Q: What does AM05 give for Pd$_3$AgCu$_4$In$_4$ (P3m1)?
A: The density of states within about 0.4 eV of the Fermi energy is 0.332 states/eV per atom.

Q: What does MACE-MPA-0 (machine-learned potential) give for HfCoSi (I4/mmm)?
A: The C$_{44}$ is 82.99 GPa, the Voigt-Reuss-Hill Poisson ratio ν$_{VRH}$ is 0.269, the speed of sound (longitudinal, polycrystalline) is 5.206 km s⁻¹, the transverse sound velocity v$_t$ of the polycrystalline aggregate is 2.927 km s⁻¹ and the elastic Debye temperature θ$_D$ is 395.0 K.